DFT (PBE) predicts that the (010) surface of MnP-type PdSi [Pnma] (8.7 Å film) has an electron work function of 4.67 eV.
DFT-LDA gives the (1 1 0) face of NbP [#109] (7.0 Å thick film) an electron work function of 4.22 eV.
DFT (PBEsol) gives a (100) slab of SrAl4 (approx. thickness 11 Å, Sn instead of the outermost Al) an electron work function of 3.87 eV.
DFT-LDA predicts that the (11-20) surface of NiTeSe [P3m1] (7.4 Å film) has an electron work function of 4.95 eV.
vdW-DF-C09 predicts that the (11-20) face of TiNbCN [#160] (6.2 Å thick film) has an electron work function of 3.72 eV.
DFT (PBEsol) gives the (1 0 0) face of HFeSe2 [#62] (17.9 Å thick film) (remark: doubtful) an electron work function of 4.98 eV.
DFT (PBEsol) gives a (001) film of CaSi (about 8 Å thick) an electron work function of 3.43 eV.
DFT (PBE) gives the (11-20) surface of YTe [P63/mmc] (6.4 Å film) an electron work function of 3.03 eV.
r2SCAN meta-GGA predicts that the (0 0 1) face of Ru2GaBi [#4] (10.1 Å thick film) has an electron work function of 4.27 eV.
DFT (PBE) gives the (0 1 0) face of PtNiSi2 [#31] (10.8 Å thick film) an electron work function of 4.86 eV.
DFT (PBE) predicts that the (11-20) face of SrPtAs [#194] (6.4 Å thick film) has an electron work function of 3.61 eV.
RPBE gives the (1 0 0) face of CoAuGeSi [#31] (5.4 Å thick film) an electron work function of 4.23 eV.
DFT (PBEsol) predicts that the (0 0 1) face of B1 ZrN (9.1 Å thick film) has an electron work function of 2.20 eV. When ZrN (Fm-3m) is measured, the work function is 3.9 eV.
r2SCAN meta-GGA predicts that a neutral S vacancy (5-fold site) in a sheet of SrBiS2F (20-atom cell) (remark: doubtful) has an electron work function of 4.20 eV.
DFT (PBEsol) gives the (1 0 1) face of LuBa2Cu3O6 [#123] (10.9 Å thick film) an electron work function of 3.49 eV.
r²SCAN+rVV10 predicts that the (001) surface of NbPS [Immm] (6.0 Å film) has an electron work function of 5.06 eV.